{"formula": "VMn2Ge", "sg": "P4/mmm", "case": "+2.4% biaxial strain in the (100) plane", "xc": "DFT (PBEsol)", "density of states within about 0.2 eV of the Fermi level [states/eV per atom]": 0.768, "mean Fermi velocity [10⁵ m/s]": 2.251, "spin polarisation near the Fermi level [%]": -76.77, "largest spin moment on one atom [μB]": 0.784, "energy relative to the unstrained cell [meV/atom]": 15.75, "mean in-plane stress, positive in tension [GPa]": 8.630}
{"formula": "L12 Fe3Al", "sg": "Pm-3m", "xc": "hybrid DFT (HSE06)", "density of states within about 0.2 eV of the Fermi level [states/eV per atom]": 0.368, "spin polarisation near the Fermi level [%]": -16.61, "largest spin moment on one atom [μB]": 2.789, "lab value": "Fe3Al (phase not stated): ordered moment 1.5 μB (for Fe, Fe A site, ordered alloy)"}